{"formula": "monoclinic Li₂CuRhO₄", "sg": "#10", "case": "point defect v_Rh⁰, 32-atom cell", "xc": "PBEsol", "remark": "doubtful: the cell isn't fully relaxed", "D(E) averaged from about 0.4 eV below to about 0.4 eV above E_F [states/eV per atom]": 0.474, "spin polarisation near the Fermi level [%]": -7.80, "net μ_spin per cell [Bohr magnetons]": 2.906, "maximum local spin moment [Bohr magnetons]": 0.496}
{"formula": "tetragonal HfGe₂BiO₈(1 0 0) surface", "sg": "#119", "case": "6.8 Å film", "xc": "PBEsol", "surface energy [J m⁻²]": 0.7}
{"formula": "hexagonal HfMn₅O₆", "sg": "#174", "xc": "PET-OMat-S (machine-learned potential)", "remark": "not the ground state", "Voigt–Reuss–Hill shear modulus [GPa]": 31.91, "polycrystalline Young's modulus (Hill) [GPa]": 88.03, "maximum zone-centre phonon frequency ω_max of the modelled cell [1/cm]": 549.6, "ΔH_mix relative to HfO (P6̄2m) and MnO (P6̄2m) [meV per atom]": -120.4, "Poisson's ratio (Hill)": 0.379, "isotropic aggregate V_P [km/s]": 5.199}
{"formula": "Al4InGaN2As4", "sg": "Cm", "xc": "r2SCAN", "volume [Å³ per atom]": 19}
{"formula": "monoclinic Y₅SbSe₄", "sg": "#12", "case": "point defect Cl_Se (site 2 of 2), 1 in 20", "xc": "r²SCAN+SOC", "remark": "doubtful: it includes the strain energy of another functional's geometry", "substitution energy [eV]": 1.4}
{"formula": "monoclinic InGaNAs", "sg": "#8", "xc": "HSE06", "remark": "doubtful: it includes the strain energy of another functional's geometry", "ΔH_f [eV per atom]": 0.0}
{"formula": "ZrNb2Mo2", "sg": "Cmcm", "case": "(001) surface, 4.7 Å film", "xc": "HSE06", "calculated E_gap [eV]": 0.0}
{"formula": "Pt4In7Fe", "sg": "Fd-3m", "case": "far pair", "xc": "r2SCAN", "minimum distance between the two iron atoms [Å]": 5.494}